monoclinic HfO2, Sn_Hf–Mg_Hf, charge -1, spin 1/2, about C1 symmetry, nucleus: Hf with 7 O at 2.03 to 2.21 Å, 2.17 Å from the atom with the most spin by DD-PBE0 on HSE06 geometries (remark: this charge is never the stable one; the isotropic part lacks core polarization) -> ¹⁷⁷Hf Fermi contact hyperfine interaction -19.2 MHz, ¹⁷⁷Hf anisotropic hyperfine parameter b (A∥ = a + 2b) -0.83 MHz